DFT results

| Crystal | Symmetry | Functional | Result |
|---|---|---|---|
| orthorhombic ZnAs | - | r2SCAN | ρ_calc 6.00 g/cm3; formation energy ΔE_cp relative to the most competing phases 23 meV/atom; cohesive energy of the solid 2.36 eV atom⁻¹ |
| ullmannite-type PdSbS | P213 | r2SCAN | ρ_calc 7.10 g/cm3; formation energy ΔE_cp relative to the most competing phases -45 meV/atom; cohesive energy of the solid 3.63 eV atom⁻¹; DOS(E_F) 0.35 per eV per atom |
| AgGa5Se8 | P-42m | r2SCAN | ρ_calc 5.15 g/cm3; formation energy ΔE_cp relative to the most competing phases 6 meV/atom; cohesive energy of the solid 3.31 eV atom⁻¹ |
| BiCoTeO6 | P-31c | r2SCAN | ρ_calc 7.32 g/cm3; formation energy ΔE_cp relative to the most competing phases -52 meV/atom; cohesive energy of the solid 4.19 eV atom⁻¹ |